crystal & space group & case & theory & remark & result \\
\hline
wurtzite gallium(III) nitride & - & W interstitial (W_i) & DD-RSH-CAM & a lower state may be missing; a further charge may be stable; this method missed its lab check & highest stable charge state 5 e; lower end of the stable charge-state range 0.00 e \\
β-molybdenum disilicide & - & Si-site Sb (Sb_Si) & HSE06 & a further charge may be stable; this method missed its lab check & highest stable charge state 1 e; lower end of the stable charge-state range 0.00 e \\
rhombohedral molybdenum disulphide & - & Cu interstitial (Cu_i) & DD-RSH-CAM & a lower state may be missing; this method missed its lab check & highest stable charge state 1 e; lower end of the stable charge-state range 0.00 e \\
cubic STO & - & Sr-site As (As_Sr) & HSE06 & a further charge may be stable & highest stable charge state 1 e; lower end of the stable charge-state range 0.00 e \\
zincblende Ge0.5Si0.5 & - & As interstitial (As_i) & DD-RSH-CAM & a lower state may be missing; this method missed its lab check & highest stable charge state 1 e; lower end of the stable charge-state range -1 e \\
zinc-blende GaP & F-43m & interstitial Ru & HSE06 & a lower state may be missing; a further charge may be stable; this method missed its lab check & highest stable charge state 2 e; lower end of the stable charge-state range -2 e \\
B-tantala & - & F interstitial (F_i) & r2SCAN with HSE06 band edges & a lower state may be missing; the guest may have taken a host atom's site & highest stable charge state 3 e \\
diamond cubic silicon & Fd-3m, No. 227 & Ti interstitial (Ti_i) & r2SCAN with HSE06 band edges & a lower state may be missing; a charge may not be stable & highest stable charge state 2 e \\
alpha-aluminum oxide & - & P interstitial (P_i) & HSE06 & a lower state may be missing; this method missed its lab check & highest stable charge state 5 e; lower end of the stable charge-state range -3 e \\
ordered PbZr0.5Ti0.5O3 & R3m, No. 160 & Zr-site Cr (Cr_Zr) & DD-RSH-CAM & a further charge may be stable; this method missed its lab check & highest stable charge state 2 e; lower end of the stable charge-state range -1 e \\
zincblende aluminum antimonide & - & H interstitial (H_i) & HSE06 & - & highest stable charge state 1 e; lower end of the stable charge-state range -1 e \\
tellurantimony (antimony(III) telluride) & - & Te-site Ge (Ge_Te), 6c Wyckoff site, 3 Sb neighbors, mean distance 3.00 Å & DD-RSH-CAM & a further charge may be stable; this method missed its lab check & highest stable charge state 0.00 e; lower end of the stable charge-state range -2 e \\